- ScHfAg (100) surface [Pnma], 9.5 Å film: r²SCAN electronic density of states near the Fermi level (within about 0.2 eV) 1.075 states/eV per atom
- LaBi₂AlO₆ [R3]: r²SCAN lattice parameter along the a axis 5.873 Å, c 14.47 Å
- PdNiAgIn₂ [P3m1]: HISS calculated energy band gap 0.0 eV
- Co3PtNi2, (001) film, about 10 Å thick: rev-vdW-DF2 electronic density of states near the Fermi level (within about 0.2 eV) 1.338 states/eV per atom, largest local spin magnetic moment μ_spin 1.898 μB
- SrYPt₂P₂ (11-20) surface [P-3m1], 8.2 Å film: WC work function φ 3.9 eV
- Ba₂WO₅ [Pnma], Pd substituting for W (Pd(W)), 1 in 4: MS1 total spin moment ms of the cell 2 μB, largest local spin magnetic moment μ_spin 0.422 μB
- CuAl2-type AgIn₂, Hf substituting for Ag (Hf(Ag)), 1 in 8: PET-OMat-S (machine-learned potential) substitutional energy 0.1 eV
- SrCaO2 [P4/mmm], (110) surface, 7.4 Å film: r²SCAN calculated energy band gap 2.9 eV